r²SCAN run on Ca2AuN [Cmcm, no. 63], V_{Au}[0], Au-rich chemical potentials finished: formation energy of the unrelaxed defect = 0.90 eV, change in net magnetic moment = 0.0 Bohr magnetons